DFT results

With MACE-MPA-0 (machine-learned potential), we obtain for NbRuSi (P4/nmm) an elastic stiffness c44 of 97.64 GPa, a ν$_H$ of 0.297, a polycrystalline longitudinal elastic wave velocity v$_l$ of 6.247 km/s, a S-wave velocity of the polycrystalline material of 3.358 km/s and an elastic-constant Debye temperature T$_D$ of 448.5 K.
With PET-MAD-S 1.6 (machine-learned potential), we obtain for CsRb$_2$BiF$_6$ (R3) an elastic stiffness c44 of 7.38 GPa, a ν$_H$ of 0.358, a polycrystalline longitudinal elastic wave velocity v$_l$ of 2.631 km/s, a S-wave velocity of the polycrystalline material of 1.238 km/s and an elastic-constant Debye temperature T$_D$ of 145.1 K.
Calculations on Ta$_5$NbCN$_2$ (P3m1) with DFT (PBEsol) yield an elastic stiffness c44 of 126.8 GPa, a ν$_H$ of 0.290, a polycrystalline longitudinal elastic wave velocity v$_l$ of 5.637 km/s, a S-wave velocity of the polycrystalline material of 3.065 km/s and an elastic-constant Debye temperature T$_D$ of 428.9 K.
Calculations on SrPt3Ga2 (P6/mmm) with PET-OMAD-S (machine-learned potential) yield an elastic stiffness c44 of 57.68 GPa, a ν$_H$ of 0.294, a polycrystalline longitudinal elastic wave velocity v$_l$ of 4.193 km/s, a S-wave velocity of the polycrystalline material of 2.265 km/s and an elastic-constant Debye temperature T$_D$ of 287.0 K.
Calculations on MgHg5ZnTe7 (R3m) with MACE-MPA-0 (machine-learned potential) yield an elastic stiffness c44 of 12.02 GPa, a ν$_H$ of 0.324, a polycrystalline longitudinal elastic wave velocity v$_l$ of 2.883 km/s, a S-wave velocity of the polycrystalline material of 1.472 km/s and an elastic-constant Debye temperature T$_D$ of 149.2 K.
Calculations on Mg$_2$CdZnTe$_4$ (R3m) with SevenNet-l3i5 (machine-learned potential) yield an elastic stiffness c44 of 11.39 GPa, a ν$_H$ of 0.333, a polycrystalline longitudinal elastic wave velocity v$_l$ of 3.403 km/s, a S-wave velocity of the polycrystalline material of 1.704 km/s and an elastic-constant Debye temperature T$_D$ of 176.1 K.
Calculations on InBiTe$_2$ (R3m) with DFT (PBEsol) yield an elastic stiffness c44 of 20.86 GPa, a ν$_H$ of 0.290, a polycrystalline longitudinal elastic wave velocity v$_l$ of 2.663 km/s, a S-wave velocity of the polycrystalline material of 1.448 km/s and an elastic-constant Debye temperature T$_D$ of 149.7 K.
Calculations on SrNi$_2$Cu$_3$ (P6/mmm) with PET-OMat-S (machine-learned potential) yield an elastic stiffness c44 of 56.17 GPa, a ν$_H$ of 0.301, a polycrystalline longitudinal elastic wave velocity v$_l$ of 4.627 km/s, a S-wave velocity of the polycrystalline material of 2.467 km/s and an elastic-constant Debye temperature T$_D$ of 331.0 K.